Computed values

Co3Ni2Pt4 in C2/m / r²SCAN / sizes of spin moments (with spin-orbit coupling, Co): 2.15 μB / sizes of spin moments (with spin-orbit coupling, Ni): 0.89 μB / sizes of spin moments (with spin-orbit coupling, Pt): 0.38 μB / net spin moment (with spin-orbit coupling): 9.17 μB per formula unit
Sc2S3 in R-3m / r2SCAN + spin-orbit coupling / r2SCAN gap with the coupling: 2.02 eV [measured: Sc2S3 (Fddd): band gap 2.78 eV]